First-principles data

bare, unpassivated (001) surface of the monoclinic polymorph of HfO2, surface Hf atom (bonded to 6 O, and to Cl of the adsorbate; 1.1 Å below the adsorbate-free surface's top heavy atom) beside reacted AlCl3 (split into AlCl2 (on Hf and O) and Cl (on Hf)), at a coverage of 0.95/nm²
functional: r2SCAN ΔSCF on r2SCAN+rVV10 geometries
remark: its lab check passed, but had no case like this; the surface is metastable, as it has a lower form; its calibration, in a metal, may not carry over; other products may be lower; less sure for a transition metal in a compound
Hf 4f7/2 core-level binding energy (CLBE, from the surface's pre-adsorption vacuum level, aligned to one measured peak): 22.27 eV